Computed values

r²SCAN+rVV10 predicts that Au/Os(0001) (single adatom, B step, triangular microfacet) (remark: this method missed its lab check on barriers) has an energy barrier for adatom hops across the upper terrace of 0.150 eV, a barrier to adatom hopping along the ascending step edge, on the lower terrace side of 0.444 eV, an energy barrier for an adatom at the upper step edge to hop down to the lower terrace of 0.314 eV and an excess energy of the hop-down transition state over the terrace-hop transition state of 0.044 eV.
GGA-PBEsol gives Fe/Ir(111) (single adatom, B step, triangular microfacet) (remark: the same calculation in r2SCAN+rVV10 missed its lab check on barriers) an energy barrier for adatom hops across the upper terrace of 0.278 eV, a barrier to adatom hopping along the ascending step edge, on the lower terrace side of 0.583 eV, an energy barrier for an adatom at the upper step edge to hop down to the lower terrace of 0.448 eV, an excess energy of the hop-down transition state over the terrace-hop transition state of 0.215 eV, an interlayer diffusion barrier by the exchange (push-out) mechanism, from the upper step edge of 0.784 eV and an ES barrier for descent by exchange, E_saddle(step) − E_saddle(terrace) of 0.551 eV.
RPBE gives an Zr monomer at a B step, the kind with triangular microfacets, on Zr(0001) (remark: the same calculation in r2SCAN+rVV10 missed its lab check on barriers; the program warned about an electronic state; the slab's magnetism may be an artefact) an energy barrier for adatom hops across the upper terrace of 0.015 eV, a barrier to adatom hopping along the ascending step edge, on the lower terrace side of 0.239 eV, an energy barrier for an adatom at the upper step edge to hop down to the lower terrace of 1.326 eV, an excess energy of the hop-down transition state over the terrace-hop transition state of 1.212 eV, an interlayer diffusion barrier by the exchange (push-out) mechanism, from the upper step edge of 0.185 eV and an ES barrier for descent by exchange, E_saddle(step) − E_saddle(terrace) of 0.072 eV.
RPBE gives a lone Fe adatom at a square-microfaceted A step on Au(111) (remark: the same calculation in r2SCAN+rVV10 missed its lab check on barriers; the adatom is metastable, as it's lower once it enters or rearranges the surface) an energy barrier for adatom hops across the upper terrace of 0.119 eV, a barrier to adatom hopping along the ascending step edge, on the lower terrace side of 0.536 eV, an energy barrier for an adatom at the upper step edge to hop down to the lower terrace of 0.456 eV, an excess energy of the hop-down transition state over the terrace-hop transition state of 0.290 eV, an interlayer diffusion barrier by the exchange (push-out) mechanism, from the upper step edge of 0.003 eV and an ES barrier for descent by exchange, E_saddle(step) − E_saddle(terrace) of -0.163 eV.
RPBE predicts that a single Ir adatom at a B step (with a triangular microfacet) of Hf(0001) (remark: the same calculation in r2SCAN+rVV10 missed its lab check on barriers; the adatom is metastable, as it's lower once it enters or rearranges the surface) has an energy barrier for adatom hops across the upper terrace of 0.323 eV, a barrier to adatom hopping along the ascending step edge, on the lower terrace side of 0.227 eV and an ES barrier for descent by exchange, E_saddle(step) − E_saddle(terrace) of 0.245 eV.
GGA-PBEsol predicts that Al/Pd(111) (single adatom, B step, triangular microfacet) (remark: the same calculation in r2SCAN+rVV10 missed its lab check on barriers; the adatom is metastable, as it's lower once it enters or rearranges the surface; the program warned about an electronic state) has an energy barrier for adatom hops across the upper terrace of 0.160 eV, a barrier to adatom hopping along the ascending step edge, on the lower terrace side of 0.313 eV, an energy barrier for an adatom at the upper step edge to hop down to the lower terrace of 0.640 eV, an excess energy of the hop-down transition state over the terrace-hop transition state of 0.508 eV, an interlayer diffusion barrier by the exchange (push-out) mechanism, from the upper step edge of 0.114 eV and an ES barrier for descent by exchange, E_saddle(step) − E_saddle(terrace) of -0.017 eV.
r²SCAN+rVV10 gives a lone Mo adatom at a square-microfaceted A step on Pt(111) (remark: this method missed its lab check on barriers; the adatom is metastable, as it's lower once it enters or rearranges the surface; it may sink or react before it hops; functionals disagree on its spin; the slab's magnetism may be an artefact) an energy barrier for adatom hops across the upper terrace of 0.259 eV, a barrier to adatom hopping along the ascending step edge, on the lower terrace side of 0.981 eV, an energy barrier for an adatom at the upper step edge to hop down to the lower terrace of 0.785 eV, an excess energy of the hop-down transition state over the terrace-hop transition state of 0.360 eV, an interlayer diffusion barrier by the exchange (push-out) mechanism, from the upper step edge of 0.029 eV and an ES barrier for descent by exchange, E_saddle(step) − E_saddle(terrace) of -0.395 eV.
r²SCAN+rVV10 gives a single Pd adatom at a close-packed step of Ag(100) (remark: this method missed its lab check on barriers) an energy barrier for adatom hops across the upper terrace of 0.830 eV, a barrier to adatom hopping along the ascending step edge, on the lower terrace side of 0.462 eV, an energy barrier for an adatom at the upper step edge to hop down to the lower terrace of 1.173 eV, an excess energy of the hop-down transition state over the terrace-hop transition state of 0.336 eV, an interlayer diffusion barrier by the exchange (push-out) mechanism, from the upper step edge of 0.426 eV and an ES barrier for descent by exchange, E_saddle(step) − E_saddle(terrace) of -0.411 eV.
RPBE gives a lone Zn adatom at a square-microfaceted A step on Re(0001) (remark: the same calculation in r2SCAN+rVV10 missed its lab check on barriers) an energy barrier for adatom hops across the upper terrace of 0.095 eV, a barrier to adatom hopping along the ascending step edge, on the lower terrace side of 0.414 eV, an energy barrier for an adatom at the upper step edge to hop down to the lower terrace of 0.157 eV, an excess energy of the hop-down transition state over the terrace-hop transition state of 0.048 eV, an interlayer diffusion barrier by the exchange (push-out) mechanism, from the upper step edge of 0.866 eV and an ES barrier for descent by exchange, E_saddle(step) − E_saddle(terrace) of 0.757 eV.